Calculated properties

Compound; Symmetry; Case; Method; Result
GeCl3; R-3; -; mBEEF; calculated Eg^dir 4.053 eV
Al5GaP5As; Pmm2; +4.5% shear strain between [001] and [010]; LDA; effective mass of electrons 0.32 m_e
Co2AlSi; Fm-3m; spin polarization neglected; HSE06; calculated E_gap 0.00 eV
CsRb2MnO4; I-42m; 1 GPa; r²SCAN; maximum site-projected spin moment 1.559 μB